DFT results

- TiSi₂O₆ in the amorphous state, reaction Si-O + H2O → Si-OH + H-O of one molecule with one Si-O bond, in the product formed at one bond taken as typical, 1.61 Å long, attacked Si 4-fold coordinated by O, leaving O attached to 1 Si and 1 Ti at 139° from the bond: r2SCAN+rVV10 (remark: a learned potential made the glass; other bonds change too; the attacked bond doesn't fully break) net atomic charge on the attacked Si (Bader) 3.27 e, q_Bader(leaving O) -1.39 e, Bader charge of the molecule-derived O -1.36 e, QTAIM charge of the transferred H atom 0.66 e
- Si₂₇C₁₈O₄₅H₅₄ model of porous organosilicate glass (SiCOH) with two methyls for every three silicon atoms, reaction Si-CH3 + HBr → Si-Br + CH4 of one molecule with one Si-CH3 bond, transition state for one representative 1.84 Å Si–C bond, attacked Si coordinated by 3 O and 1 C, leaving C by 3 H and 1 Si at 110°, 111° and 111° to that bond: r2SCAN+rVV10 (remark: the glass is a bond-switching model) net atomic charge on the attacked Si (Bader) 3.16 e, q_Bader(leaving C) -0.41 e, Bader charge of the molecule-derived Br -0.68 e, QTAIM charge of the transferred H atom -0.01 e